DFT results

Compound	Symmetry	Theory	Remark	Excess enthalpy over a mechanical mixture of Fm-3m CaF2 and Fm-3m MgF2 [meV/atom]
CaMg3F8	Pm-3m	r²SCAN+D4	doubtful: it includes the strain energy of another functional's geometry	44.84
CaMgF4	P4/mmm	DFT (PBE)	doubtful: the cell and its end members may not have kept one structure	41.38
Ca3MgF8	Pm-3m	DFT (PBEsol)	doubtful: the cell and its end members may not have kept one structure	27.46